Simulation summary

1. CuZn2AlS4 (No. 121), electrons in the conduction band: HSE06 + spin-orbit coupling Seebeck coefficient at 600 K and a carrier concentration of 1e+18 cm⁻³ -392 μV K⁻¹, Seebeck coefficient at 600 K and a carrier concentration of 1e+19 cm⁻³ -203 μV K⁻¹, Seebeck coefficient at 600 K and a carrier concentration of 1e+20 cm⁻³ -68 μV K⁻¹